Q: What does detailed balance with unit sticking on optB88-vdW//rev-vdW-DF2 give for CH2CHNCH2 on the Al-terminated (10-11) surface of Ni2Al3 (remark: the same calculation in rev-vdW-DF2 missed its lab check on binding energies)?
A: The log10 of the desorption rate constant in s⁻¹ at 200 °C is -15.5, the log10 of the desorption rate constant in s⁻¹ at 300 °C is -9.6 and the log10 of the desorption rate constant in s⁻¹ at 400 °C is -5.4.

Q: What does detailed balance with unit sticking on RPBE//rev-vdW-DF2 give for Cu(acac)2 adsorbed on Al/Cu-terminated η2-CuAl(001) (axes b < c < a) (acac: acetylacetonate) (remark: the same calculation in rev-vdW-DF2 missed its lab check on binding energies)?
A: The log10 of the desorption rate constant in s⁻¹ at 200 °C is -5.7, the log10 of the desorption rate constant in s⁻¹ at 300 °C is -1.5 and the log10 of the desorption rate constant in s⁻¹ at 400 °C is 1.4.